DFT results

Task: estimate the LAK on r2SCAN geometries result for a metal with a share of the trapped electrons at an O vacancy holding one H (charge -1; with two electrons trapped on metals) in amorphous Ga-Zn-O with Ga:Zn = 1:2 (remark: such values missed their lab check; a learned potential made the glass; some sites may ionize in a larger cell; some sites include a lasting rearrangement of the glass; most sites are probably less stable than at charge +1).
Answer: size of the quadrupole coupling C_Q of ⁶⁷Zn (mean over 6 sites where that is Zn) 23.7 MHz, size of the quadrupole coupling C_Q of ⁶⁷Zn (lowest of 6 sites where that is Zn) 13.8 MHz, size of the quadrupole coupling C_Q of ⁶⁷Zn (highest of 6 sites where that is Zn) 44.7 MHz and scatter (1σ) of the size of the quadrupole coupling C_Q of ⁶⁷Zn (over 6 sites where that is Zn) 11.0 MHz